Calculated properties

We ran RPBE on W replacing Mo at the (112)[11̄0] STGB in C11b MoSi₂ (one solute atom per 0.82 nm²) (remark: not checked against measurements) and found that its minimum segregation energy over all sites, relative to a substitutional site in bulk MoSi₂ (negative if bound) is -0.03 eV.